W3VS4Te4 [P3m1] by DFT-PBEsol (remark: doubtful) -> density of electronic states g(E) within roughly 0.4 eV on either side of the Fermi level 0.235 states/eV per atom
Pd3Au3Ag [P63/m] by EAM (force field) -> stiffness matrix element C44 28.39 GPa, Hill-averaged Poisson ratio 0.397, longitudinal wave velocity of the polycrystalline aggregate 3.798 km s⁻¹, transverse sound velocity vt of the polycrystalline aggregate 1.572 km s⁻¹, θD from elastic constants 210.2 K
barium zincate [Pna2₁], (1 0 0) surface, 12.6 Å thick film by MS0 -> valence band maximum below the vacuum level 2.76 eV
In5Ga3Se4S4 [P3m1], neutral In vacancy (site 1 of 5), 48-atom cell, from the pure elements by HSE06+D3(BJ) (remark: doubtful: it includes the strain energy of another functional's geometry) -> defect formation enthalpy ΔHf 3.09 eV
MgSc6In [P4/mmm] by DFT-r2SCAN -> a-axis lattice constant 4.550 angstrom, c-axis length 9.146 angstrom
HoOH [F-43m], (1 1 0) surface, 3.7 Å thick film by DFT-r2SCAN -> E_vac − E_CBM 2.46 eV
magnesium hafnium antimonide (MgHfSb) [P4/nmm] by HSE12 -> density of electronic states g(E) within roughly 0.2 eV on either side of the Fermi level 0.182 states/eV per atom
In3GaBP2As3 [C2] by MACE-MPA-0 (machine-learned potential) -> ΔEf -0.10 eV atom⁻¹
WReS₃Se [Cm], freestanding sheet, 1 ML by DFT-r2SCAN (remark: doubtful) -> E_vac − EF 4.10 eV
yttrium vanadium oxide (Y₃VO₇) [C222₁], neutral oxygen vacancy (Vac(O)) (site 1 of 5), 44-atom simulation cell, with respect to the elemental phases by DFT-HSE06 -> defect formation enthalpy ΔHf 4.13 eV
intermetallic U₂W [I4/mmm], (1 0 0) surface, 6.8 Å thick film by DFT-HSE06 -> theoretical band gap Eg 0.00 eV
intermetallic NiPdAuZn [Pmmm] by SevenNet-l3i5 (machine-learned potential) -> Voigt–Reuss–Hill shear modulus 42.22 GPa, modulus of elasticity (Hill average) 115.7 GPa, Hill-averaged Poisson ratio 0.370, longitudinal wave velocity of the polycrystalline aggregate 4.107 km s⁻¹, transverse sound velocity vt of the polycrystalline aggregate 1.867 km s⁻¹, θD from elastic constants 256.1 K
intermetallic BaSrPt [P3m1], (11-20) surface, 4.4 Å thick film by SevenNet-0 (machine-learned potential) -> specific surface energy 0.33 J/m2
TiCu2 [Cmcm], (010) surface, 6.8 Å film by DFT-HSE06 -> theoretical band gap Eg 0.00 eV
spinel nickel germanate, manganese on the germanium site (Mn(Ge)), 1 in every 8 substituted by DFT-r2SCAN -> theoretical largest Eg near the Fermi energy 1.335 eV, theoretical E_gap (HOMO-LUMO) 0.000 eV
intermetallic VPd [P4/nmm] by r²SCAN+D3(BJ)+SOC -> density of electronic states g(E) within roughly 0.2 eV on either side of the Fermi level 0.962 states/eV per atom